{"compound": "ZnSiO₃", "space_group": "No. 155", "system": "point defect V(Si)[0], 40-atom supercell", "method": "GGA-PBEsol", "remark": "doubtful: the moment doesn't fit the electron count, so bands are partly filled on this k-mesh", "theoretical widest gap near the Fermi level [eV]": 3.515, "theoretical gap between filled and empty levels [eV]": 0.000}
{"compound": "orthorhombic TiNiSi", "system": "point defect V(Ti)[0], relative to the pure elements, supercell of 24 atoms", "method": "GGA-PBEsol", "formation energy [eV]": 3.8}
{"compound": "Co₈BC₃", "space_group": "No. 12", "method": "PBEsol+SOC", "net magnetic moment [μB per atom]": 0.2}
{"compound": "(010) SrTa₂O₆ surface", "space_group": "No. 12", "system": "7.7 Å thick", "method": "LDA", "ionization potential [eV]": 6.7}
{"compound": "Ni₃In", "space_group": "No. 194", "system": "point defect Ca(In), site fraction 1/6", "method": "HSE06", "density of states within about 0.4 eV of the Fermi level [states/eV per atom]": 0.370, "net spin moment of the cell [μB]": 10.37, "largest spin moment on one atom [μB]": 0.714}
{"compound": "Ag₂HgSnS₃Te", "space_group": "No. 8", "system": "point defect V(Sn)[0], relative to the pure elements, supercell of 32 atoms", "method": "OFR2", "remark": "doubtful: it includes the strain energy of another functional's geometry", "formation energy [eV]": 2.5}
{"compound": "Mo2S3Te", "space_group": "C2/m", "system": "sheet, 1 layer", "method": "HSE12s", "theoretical band gap [eV]": 1.9}
{"compound": "Ba3FeSb2O6", "space_group": "P-3m1", "system": "(10-10) surface, 10.0 Å film", "method": "HSE06", "remark": "not the ground state", "net magnetic moment [μB per atom]": 0.3}
{"compound": "Hf₅Pd₃", "space_group": "No. 123", "system": "point defect Ni(Pd) (site 1 of 2), site fraction 1/12", "method": "GGA-PBEsol", "substitution energy [eV]": 0.7}
{"compound": "SbAs2Se6", "space_group": "C2/c", "method": "GGA-PBEsol", "lattice constant a [Å]": 13.74, "lattice constant b [Å]": 10.42, "lattice constant c [Å]": 6.861, "density [g/cm³]": 5.717, "mean distance to the nearest neighbour [Å]": 2.554, "β of the conventional cell [°]": 118.2}
{"compound": "Ag4Hg2SiGeS8", "space_group": "Pm", "method": "r²SCAN", "onset of strong absorption (10 per μm) [eV]": 2.351, "reflectance at 589 nm [%]": 24.83, "refractive index at 589 nm": 2.954, "extinction coefficient at 589 nm": 0.289, "refractive index at 193 nm": 2.159, "extinction coefficient at 193 nm": 1.479}
{"compound": "Nb₆AgHg₃", "space_group": "No. 38", "method": "r²SCAN", "mean distance from Hg to its 14 nearest neighbours [Å]": 3.143}
{"compound": "Mo2SSe2Te", "space_group": "Cm", "system": "sheet, 2 layers", "method": "LDA", "remark": "doubtful", "ionization potential [eV]": 5.5}
{"compound": "MgPd5Ga2", "space_group": "I4/mmm", "system": "neutral Mg-on-Ga antisite, 32-atom cell", "method": "GGA-PBEsol", "density of states within about 0.4 eV of the Fermi level [states/eV per atom]": 0.284}
{"compound": "NpS", "space_group": "Fm-3m", "system": "neutral S interstitial, 32-atom cell, S-rich", "method": "PBEsol+D3(BJ)-ATM", "remark": "doubtful: it includes the strain energy of another functional's geometry", "formation energy [eV]": 1.6}
{"compound": "GaAlTe3", "space_group": "Cc", "system": "(010) surface, 12.6 Å film", "method": "r²SCAN", "ionization potential [eV]": 5.2}